Simulation summary

We ran r2SCAN on Pd4MgSr2As3 (space group P-4m2) and found that its wavelength of the dip in reflectivity is 420 nm and its dip reflectivity R_dip is 29 %.

We ran r2SCAN on Mg3NbRh4 (space group I4/mmm) and found that its wavelength of the dip in reflectivity is 420 nm and its dip reflectivity R_dip is 50 %.

When Zn2MoTi5 (space group I4/mmm) is calculated with r2SCAN, the wavelength of the dip in reflectivity is 600 nm and the dip reflectivity R_dip is 51 %.

When HfPd2Au4 (space group C2/m) is calculated with r2SCAN, the wavelength of the dip in reflectivity is 410 nm and the dip reflectivity R_dip is 48 %.